DFT results

crystal; case; theory; remark; result
B1-MgO/B1-BeO (001) superlattice; 5 and 1 cation planes in turn, stress-free, space group Pmc21, pseudocubic axes a ≤ b; DFT (LDA); "the same calculation in r2SCAN+rVV10 missed its lab check; functionals give different space groups"; "ω_soft (E ∥ a) 297 cm^-1; soft-mode share of the a-axis lattice permittivity 0.10"
vacancy-containing SrZrO3 perovskite (1 Zr-site and 2 O-site vacancies in 8 formula units); lowest arrangement found, stress-free, space group P1, pseudocubic axes a ≤ b ≤ c; DFT-PBEsol; "the same calculation in r2SCAN+rVV10 missed its lab check; the perovskite cell is partly reconstructed"; "ω_soft (E ∥ a) 227 cm^-1; wavenumber of the soft transverse optical phonon polarised along b 219 cm^-1; c-axis soft-mode frequency 204 cm^-1; soft-mode share of the a-axis lattice permittivity 0.12; b-axis soft-mode contribution normalized to the b-axis ionic dielectric constant 0.15; soft-mode fraction of the ionic dielectric constant along c 0.14"
Ruddlesden-Popper Ca4Zr3O10; (001) film at -2% biaxial strain, space group P21/c, the ideal Ruddlesden-Popper cell's axes a ≤ b; r2SCAN+rVV10; "this method missed its lab check; the Ruddlesden-Popper cell can't hold tilts that may lower it; r2SCAN+rVV10 missed a lab check of how strain shifts anatase's soft mode"; "ω_soft (E ∥ a) 122 cm^-1; wavenumber of the soft transverse optical phonon polarised along b 122 cm^-1; c-axis soft-mode frequency 83 cm^-1; soft-mode share of the a-axis lattice permittivity 0.11; b-axis soft-mode contribution normalized to the b-axis ionic dielectric constant 0.11; soft-mode fraction of the ionic dielectric constant along c 0.44"
8-formula-unit BaTiO3 perovskite supercell with 1 Sr substituted for Ba and 1 Hf for Ti; one quasi-random cell, stress-free, space group R3m, pseudocubic axes a ≤ b ≤ c; DFT-PBEsol; "the same calculation in r2SCAN+rVV10 missed its lab check; the cell is polar, so this may be a frozen ferroelectric's response"; "ω_soft (E ∥ a) 158 cm^-1; wavenumber of the soft transverse optical phonon polarised along b 158 cm^-1; c-axis soft-mode frequency 158 cm^-1; soft-mode share of the a-axis lattice permittivity 0.22; b-axis soft-mode contribution normalized to the b-axis ionic dielectric constant 0.22; soft-mode fraction of the ionic dielectric constant along c 0.22"
8-formula-unit perovskite SrHfO3 cell containing 1 La and 1 Na in place of Sr atoms; lowest arrangement found, stress-free, space group Pm, pseudocubic axes a ≤ b ≤ c; DFT (LDA); the same calculation in r2SCAN+rVV10 missed its lab check; "ω_soft (E ∥ a) 133 cm^-1; wavenumber of the soft transverse optical phonon polarised along b 200 cm^-1; c-axis soft-mode frequency 80 cm^-1; soft-mode share of the a-axis lattice permittivity 0.15; b-axis soft-mode contribution normalized to the b-axis ionic dielectric constant 0.11; soft-mode fraction of the ionic dielectric constant along c 0.14"
perovskite-type RbNbO3; stress-free, space group Amm2, pseudocubic axes a ≤ b ≤ c; DFT-PBEsol; "the same calculation in r2SCAN+rVV10 missed its lab check; the perovskite cell is probably only metastable; the soft mode is very sensitive to the pseudopotentials; the cell is polar, so this may be a frozen ferroelectric's response; one mode may be slightly unstable"; "ω_soft (E ∥ a) 41 cm^-1; wavenumber of the soft transverse optical phonon polarised along b 302 cm^-1; c-axis soft-mode frequency 302 cm^-1; soft-mode share of the a-axis lattice permittivity 0.99; b-axis soft-mode contribution normalized to the b-axis ionic dielectric constant 0.40; soft-mode fraction of the ionic dielectric constant along c 0.40"
rock-salt MgO with 6 Be for Mg in 16 formula units; lowest arrangement found, stress-free, space group P1, pseudocubic axes a ≤ b ≤ c; DFT-PBEsol; "the same calculation in r2SCAN+rVV10 missed its lab check; the rock-salt cell is probably only metastable; the rock-salt cell is far from its ideal form"; "ω_soft (E ∥ a) 589 cm^-1; c-axis soft-mode frequency 99 cm^-1; soft-mode fraction of the ionic dielectric constant along c 0.57"
rutile TiO2 with 1 Ti replaced by Nd and 1 by Ta in a supercell of 16 formula units; lowest arrangement found, stress-free, space group Cm, the ideal rutile cell's axes a ≤ b; r2SCAN+rVV10; "this method missed its lab check; the rutile cell is partly reconstructed; the rutile cell can't hold a distortion that may lower it; the cell is polar, so this may be a frozen ferroelectric's response; undoped rutile TiO2 comes out much too soft"; "ω_soft (E ∥ a) 80 cm^-1; wavenumber of the soft transverse optical phonon polarised along b 80 cm^-1; c-axis soft-mode frequency 64 cm^-1; soft-mode share of the a-axis lattice permittivity 0.39; b-axis soft-mode contribution normalized to the b-axis ionic dielectric constant 0.39; soft-mode fraction of the ionic dielectric constant along c 0.22"
8-formula-unit BaTiO3 perovskite supercell with 1 Bi substituted for Ba and 1 Sc for Ti; one quasi-random cell, stress-free, space group R3m, pseudocubic axes a ≤ b ≤ c; DFT (LDA); "the same calculation in r2SCAN+rVV10 missed its lab check; the cell is polar, so this may be a frozen ferroelectric's response"; "ω_soft (E ∥ a) 37 cm^-1; wavenumber of the soft transverse optical phonon polarised along b 37 cm^-1; c-axis soft-mode frequency 37 cm^-1; soft-mode share of the a-axis lattice permittivity 0.35; b-axis soft-mode contribution normalized to the b-axis ionic dielectric constant 0.35; soft-mode fraction of the ionic dielectric constant along c 0.35"
perovskite-type BaTiO3 containing 1 K on Ba sites and 1 Nb on Ti sites per 8 formula units; one quasi-random cell, stress-free, space group Cm, pseudocubic axes a ≤ b ≤ c; r2SCAN+rVV10; "this method missed its lab check; the cell is polar, so this may be a frozen ferroelectric's response"; "ω_soft (E ∥ a) 125 cm^-1; wavenumber of the soft transverse optical phonon polarised along b 125 cm^-1; c-axis soft-mode frequency 175 cm^-1; soft-mode share of the a-axis lattice permittivity 0.16; b-axis soft-mode contribution normalized to the b-axis ionic dielectric constant 0.16; soft-mode fraction of the ionic dielectric constant along c 0.17"
rock-salt MgO with 1 Al and 1 Li on Mg sites in a 16-formula-unit supercell; lowest arrangement found, stress-free, space group I4/mmm, pseudocubic axes a ≤ b ≤ c; DFT (LDA); the same calculation in r2SCAN+rVV10 missed its lab check; "ω_soft (E ∥ a) 383 cm^-1; wavenumber of the soft transverse optical phonon polarised along b 383 cm^-1; c-axis soft-mode frequency 221 cm^-1; soft-mode share of the a-axis lattice permittivity 0.24; b-axis soft-mode contribution normalized to the b-axis ionic dielectric constant 0.24; soft-mode fraction of the ionic dielectric constant along c 0.18"
perovskite BaTiO3 with 1 Mg for Ti and 2 Nb for Ti in 8 formula units; lowest arrangement found, stress-free, space group Cm, pseudocubic axes a ≤ b ≤ c; r2SCAN+rVV10; "this method missed its lab check; the cell is polar, so this may be a frozen ferroelectric's response"; "ω_soft (E ∥ a) 96 cm^-1; wavenumber of the soft transverse optical phonon polarised along b 136 cm^-1; c-axis soft-mode frequency 136 cm^-1; soft-mode share of the a-axis lattice permittivity 0.72; b-axis soft-mode contribution normalized to the b-axis ionic dielectric constant 0.13; soft-mode fraction of the ionic dielectric constant along c 0.13"